PET-OMat-S (machine-learned potential) gives CaCoF6 (R-3m, no. 166) a mean atomic volume of 11.9 Å^3/atom. DFT-PBEsol predicts that As2LaRhRu (I-4m2, no. 119) has a mean atomic volume of 18.6 Å^3/atom.